Simulation summary

| compound | system | functional | remark | log10 of the net rate per site in s⁻¹, ignoring competing reactions (150 °C) | log10 of the net rate per site in s⁻¹, ignoring competing reactions (250 °C) | log10 of the net rate per site in s⁻¹, ignoring competing reactions (350 °C) |
|---|---|---|---|---|---|---|
| a-HfO2 (6.7 OH/nm²) | reaction O-H* + Hf(NO3)4 → O-Hf(NO3)3* + HNO3 at a full inhibitor layer of (dimethylamino)trimethylsilane (bound by SiMe3(NMe2) + H* → SiC3H9* + C2H7N; 2.5 per nm²), less one molecule per cell,, cell footprint 1.19 nm², gas pressure set to 10 Pa | transition-state theory on optB88-vdW//r2SCAN+rVV10 | not checked against measurements; from a constrained structure, not a true saddle; one patch of a glass that a learned potential made; the true top may be higher; with estimated vibrations | -2.2 | 0.8 | 2.1 |